{"formula": "Ga substituted at the Ta position in non-crystalline TaB₂", "case": "mean over sites", "xc": "PBEsol on r2SCAN geometries", "remark": "not checked against measurements; a learned potential made the glass; sites were chosen for an easy hop of the host's atom", "migration energy for exchange with a neighbouring Ta vacancy [eV]": 0.28}
{"formula": "Si substituted at the Ta position in non-crystalline Ta₄₀W₃₅Si₂₅", "case": "mean over sites", "xc": "RPBE on r2SCAN geometries", "remark": "not checked against measurements; a learned potential made the glass; only 2 sites gave a value; sites were chosen for an easy hop of the host's atom", "migration energy for exchange with a neighbouring Ta vacancy [eV]": 0.12}
{"formula": "Re on Ta's site in amorphous TaC", "case": "mean over sites", "xc": "r²SCAN", "remark": "not checked against measurements; a learned potential made the glass; the electronic state varies in some hops; sites were chosen for an easy hop of the host's atom", "migration energy for exchange with a neighbouring Ta vacancy [eV]": 1.43, "vacancy-assisted diffusion activation energy measured from the Ta self-diffusion value (difference of migration barriers, less the binding to the vacancy) [eV]": 0.27}
{"formula": "B substituted at the Ta position in non-crystalline Ru₃₇Ta₃₇N₂₆", "case": "mean over sites", "xc": "RPBE on r2SCAN geometries", "remark": "not checked against measurements; a learned potential made the glass; only 1 site gave a value; sites were chosen for an easy hop of the host's atom", "migration energy for exchange with a neighbouring Ta vacancy [eV]": 0.35}